DFT results

| Crystal | Symmetry | System | Functional | Result |
|---|---|---|---|---|
| B2 ScRu | #221 | - | derived from r²SCAN, and from the RPA on the lowest face (on RPBE's orbitals, with r²SCAN's relaxation) | shear modulus × atomic spacing / surface energy (RPA) 6.6 |
| Pd6InBi11 | #25 | - | DFT (r2SCAN) | net magnetization 0.0 μB per atom |
| Li10Mg9Ta4O24 | #1 | - | DFT (r2SCAN) | shear modulus of elasticity 92 GPa; Young's modulus (Y) 222 GPa |
| BaW3ReN5 | #99 | (110) surface plane | r²SCAN+rVV10 | surface energy per unit area 1.8 J/m^2 |